{"formula": "H loss from SiHCl₃* to give SiCl₃* and H* on the Si-terminated (110) facet of Mo₃Si already carrying 11.8 N adatoms per nm²", "case": "lateral cell area: 1.35 nm²", "xc": "rev-vdW-DF2", "remark": "this method missed its lab check on clean surfaces' barriers; the layer has a lower arrangement that the search missed; the surface itself rearranges; counts from the reactant's rearranged layer; may include a further rebuilding of the surface; it binds differently on the clean surface; the clean surface's value is doubtful", "TS energy shift, covered minus clean surface, gas-referenced [eV]": 0.55}